Calculated properties

DFT-HSE06 predicts that CrCu2Pd [P4/mmm] has a theoretical band gap of 0.00 eV.
DFT-PBEsol predicts that Ta<sub>2</sub>K<sub>3</sub>SbO<sub>9</sub> [P-3m1, no. 164] (remark: doubtful: two programs disagree under PBEsol) has a static dielectric constant of 33.2.
mBJ predicts that ScGaAl2N4 [Pm] has a hole mass (harmonic mean over directions) of 2.872 m_e.
r2SCAN+D3(BJ) predicts that In<sub>2</sub>Sb<sub>2</sub>S<sub>3</sub>Se<sub>3</sub> [R3m, no. 160] (+2% biaxial (0001) strain at constant perpendicular cell length) has a lowest optical phonon at the zone centre (negative if imaginary) of 14.85 cm⁻¹.
DFT-PBEsol predicts that AlGa<sub>2</sub>PBi<sub>2</sub> [I-4m2, no. 119] has a lowest optical phonon at the zone centre (negative if imaginary) of 32.76 cm⁻¹.
DFT-HSE06 gives HfRh2Pt [P4/mmm] a bulk modulus of 250 GPa.
DFT-PBEsol predicts that HfNb<sub>3</sub>Ta<sub>2</sub>C<sub>6</sub> [P3m1, no. 156] (remark: without LO-TO splitting) has a highest zone-center phonon of 685 cm-1.
TM gives MgAu2Ga [P4/mmm] a formation energy of -0.33 eV/atom.
DFT-PBEsol predicts that Mg<sub>4</sub>PbSe<sub>5</sub> [Imm2, no. 44] (keeping the PbCd<sub>4</sub>Se<sub>5</sub> lattice) has a static dielectric constant of 9.1.
DFT-PBEsol gives Au2ZnSnSe3S [Cm, No. 8] a volume of 24.4 Å³/atom.
SevenNet-0 (machine-learned potential) gives Ti<sub>2</sub>CSb [P6<sub>3</sub>/mmc, no. 194] a formation energy of -0.79 eV/atom.
r2SCAN-L gives ZnPdCuMg [F-43m, no. 216] a density of states within about 0.2 eV of the Fermi level of 0.328 states/eV per atom and a mean Fermi velocity of 10.58 10⁵ m/s.
DFT-PBEsol predicts that Lu<sub>6</sub>TeO<sub>12</sub> [R-3, no. 148] has a density of 9.415 g/cm³, a mean distance to the nearest neighbour of 2.071 Å, a lattice constant a of 9.585 Å, a lattice constant c of 9.106 Å and a mean distance from the Lu site to its 7 nearest neighbours of 2.292 Å.
DFT-r2SCAN predicts that LiCsI<sub>2</sub> [P4/nmm, no. 129] (uniaxial strain ε = +1.5% along [001]) has a volume of 42.6 Å³/atom.
DFT-r2SCAN gives ZnCdSSe [R3m, no. 160] a mean lattice thermal conductivity at 300 K of 10.24 W/(m K), a lattice thermal conductivity across the c axis at 300 K of 10.68 W/(m K), a lattice thermal conductivity along the c axis at 300 K of 9.354 W/(m K) and a mean lattice thermal conductivity at 300 K with a single isotope of each element of 10.67 W/(m K).
LC-ωPBE predicts that LuSb2O4Cl [P4/mmm, No. 123] ((100)-plane biaxial strain: +2.4%, cell clamped out of plane) has a theoretical band gap of 6.37 eV.